Calculated properties

compound  space group  functional  elastic shear modulus [GPa]  tensile modulus [GPa]  Poisson's ratio  D_calc [g/cc]  modulus of hydrostatic compression [GPa]  A^U
InPt2Mg2  Immm  r²SCAN  41.0  109  0.33  9.97  100  1.8
CaTiAs2  R-3m  r²SCAN  47.9  119  0.25  4.66  78.2  0.96
KZnInCl4  P21/m  r2SCAN+rVV10  4.8  13.2  0.37  3.12  16.2  11
GaCu5BaP2  P4/mmm  r²SCAN  38.8  101  0.30  6.67  85.2  1.7